Simulation summary

Al<sub>7</sub>ScN<sub>8</sub> [Cm], point defect Li<sub>Sc</sub>, ordered phase of the alloy
functional: DFT-HSE06
remark: a further charge may be stable
highest stable defect charge state: 3 e
lower limit of the stable charge states: -2 e

orthorhombic Sb2Se3 [Pnma], Sr on Sb's site, on the 4c site with 6 Se neighbours at a mean 2.95 Å
functional: DFT-HSE06
remark: not checked against measurements
highest stable defect charge state: 1 e
lower limit of the stable charge states: -1 e